- wurtzite mercury telluride [P6₃mc], in the CdTe lattice: PBEsol (remark: doubtful) modulus of rigidity (Hill average) 12.62 GPa, VRH Young's modulus 34.56 GPa, C11 61.51 GPa, C12 40.19 GPa, C13 29.68 GPa, C33 75.39 GPa; vs experiment: unstrained HgTe (F-43m): shear modulus 14.6 GPa (290 K, Hill average from single-crystal stiffnesses), Young's modulus 39.4 GPa (290 K, Hill average from single-crystal stiffnesses)
- BaSrHfTiO₆ [Pmmm]: GW (G0W0 from PBE) calculated minimum direct energy gap 4.080 eV
- Sr2HfTiO6 [Pmm2]: SevenNet-0 (machine-learned potential) volume per atom 13 Å³ per atom
- SnCdO₂ [P4mm], under 3 GPa: PBE+D3(BJ) (remark: doubtful) unit-cell parameter a 3.932 Å, unit cell dimension c 4.057 Å